Within TASK, an O vacancy near the interface of amorphous Al2O3 on monolayer MoS2 (1.5 Å deep in a-Al2O3, measured from interface 1) (remark: one site in one model; one charge is only metastable; the same calculation in HSE06 missed its lab check) is found to have a defect level (+1/0) above the valence band edge of monolayer MoS2 of 2.06 eV.
Within TASK, an O-Hf2 dangling bond near the amorphous-HfO2/monolayer-MoS2 heterointerface (1.2 Å deep in a-HfO2, measured from interface 2) (remark: one site in one model; a metastable level in HSE06; the defect moves or rebonds away from this site; the same calculation in HSE06 missed its lab check) is found to have a defect level (+1/0) above the valence band edge of monolayer MoS2 of 0.49 eV.